Formula; Case; Theory; Remark; Kinetic energy of the scattered Ar [eV]; Energy ratio E_1/E_0 of the scattered Ar projectile [%]; Exit angle of the scattered Ar from the surface normal [°]; Angle between the incoming and outgoing velocity vectors of the reflected argon [°]
Si(100)-(2×1):Cl with one Cl per dimer Si atom; one impact of a neutral 25 eV Ar atom, incident along the normal, aimed at a point 0.1 Å from the highest Si atom, on a line that passes 0.75 Å from Cl 1.9 Å above the top and 0.10 Å from Si at the top, slab at 0 K; r2SCAN molecular dynamics; "not checked against measurements; one trajectory, not a mean"; 0.42; 1.7; 7; 173